Compound  Space group  Theory  Remark  Energy of mixing from HfGeSe4 and TiGeSe4 in the I41/a structure [meV/atom]
HfTiGe2Se8  I-4  hybrid DFT (HSE06)  doubtful: it includes the strain energy of another functional's geometry  4.643